Calculated properties

r2SCAN+rVV10 run on antimony sesquioxide [Cmc2₁] finished: ΔH_f = -1.43 eV per atom; vs experiment: Sb2O3 (phase not stated): formation enthalpy = -168.4 kcal/mol, or -1.461 eV/atom (298 K)